First-principles data

| Compound | Symmetry | System | Functional | Work function [eV] | measured |
|---|---|---|---|---|---|
| La5Sn3C | P63/mcm | (10-12) facet | r2SCAN | 2.61 | - |
| Pr2AuP3 | Pnma | (101) facet | r2SCAN | 4.87 | - |
| Cu2ZrSn | P63/mmc | (10-10) facet | PBEsol | 4.82 | - |
| MnAl2Si | P63/mmc | (10-10) facet | r2SCAN | 4.53 | - |
| ε-FeSi | P213 | (100) surface, no spin | r2SCAN | 4.57 | - |
| Ni3Si4 | Pnma | (011) surface, no spin | r2SCAN | 4.94 | - |
| Dy3Sc2S7 | C2/m | (101) facet | r2SCAN | 4.17 | - |
| V5GeSi2 | I4/mcm | (310) facet | PBEsol | 4.34 | - |
| LiZrCu4 | F-43m | (110) surface | r2SCAN | 4.26 | - |
| HfNb2C2 | Immm | (103) facet | r²SCAN+rVV10 | 3.93 | - |
| OsPdAl2 | P4/mmm | (103) facet | r2SCAN | 4.51 | - |
| LaIr5Si2 | Immm | (121) surface | r2SCAN | 4.55 | - |
| YCo3Ga2 | P6/mmm | (20-21) surface | r2SCAN | 4.24 | - |
| Sc4O | P2/m | (001) surface | r2SCAN | 3.63 | - |
| Hf2SiSe2 | R-3m | (0001) facet | r²SCAN+rVV10 | 5.44 | - |
| V6MnSi | Pm-3 | (111) facet | r2SCAN | 3.78 | - |
| Nb2C | P-3m1 | (01-11) facet | r²SCAN+rVV10 | 4.42 | - |
| hcp Hf | P63/mmc | (20-23) facet | r²SCAN+rVV10 | 3.85 | Hf (P63/mmc): work function = 3.6 eV (Richardson value, thermionic emission) |
| Sr7Au5 | C2/m | (10-1) facet | r2SCAN | 2.52 | - |
| MgPd2In3 | Cmcm | (130) facet | r2SCAN | 4.12 | - |
| Zr2O | P-31m | (0001) facet | r²SCAN+rVV10 | 3.94 | - |
| Hf4NiGe4 | C2/m | (112) surface, no spin | r2SCAN | 4.31 | - |
| PrNiSi2 | Cmcm | (001) facet, treated as non-magnetic | PBEsol | 3.94 | - |
| Y2CuS | Cmcm | (010) facet | r2SCAN | 2.72 | - |
| PuSi | Pnma | (010) facet | r2SCAN | 3.31 | - |
| CaAgZn | C2/m | (20-1) facet | r²SCAN+rVV10 | 2.96 | - |
| Mg2GeN2 | P42/mbc | (110) facet | r2SCAN | 4.17 | - |
| Li4LaPd2 | P42/mnm | (100) facet | r2SCAN | 2.70 | - |
| Sc3CoGe2 | Pnma | (201) facet | r2SCAN | 3.82 | - |
| Ti2Te | Pnma | (100) facet | r2SCAN | 3.96 | - |
| Tb3Al | Pm-3m | (110) facet | r2SCAN | 2.69 | - |
| Ag3In2 | P-3m1 | (10-11) surface | r2SCAN | 4.18 | - |